{"formula": "monoclinic Cd4Se3S", "sg": "Cm", "xc": "GGA-PBEsol", "average distance from Se to its 4 nearest neighbors [Å]": 2.631, "average distance from S to its 4 nearest neighbors [Å]": 2.550}